Calculated properties

Formula; Symmetry; Case; Method; Result; experiment
V₄HfCN₄; #160; -; MACE-MPA-0 (machine-learned potential); bulk modulus 251 GPa; -
BiInSe3; -; sheet, +3.6% uniaxial strain in its plane, at right angles to a shortest lattice vector, other dimensions held; GGA-PBE; "energy relative to the unstrained cell 7.247 meV/atom; uniaxial stress, positive in tension 2.191 N/m"; -
potassium calcium iodide (KCaI₃); #127; -; PW91; volume 44.7 Å³ per atom; -
NbSTe; P-6m2; on the lattice of ReSTe; r2SCAN+rVV10; density of states within about 0.2 eV of the Fermi level 1.132 states/eV per atom; -
cubic perovskite lanthanum aluminate; -; -; r2SCAN+rVV10; energy of formation -3.70 eV per atom; La2Al2O6 (R-3c): formation enthalpy = -3588 kJ/mol (298 K)
In2PAs; Fdd2; -; MACE-MPA-0+D3(BJ) (machine-learned potential); volume 27.2 Å³ per atom; -
ScGa₂BN₄; #6; -; SevenNet-0 (machine-learned potential); volume 10.8 Å³ per atom; -
InAg₃O₂; #67; at 8 GPa; GGA-PBEsol; calculated band gap 0.00 eV; -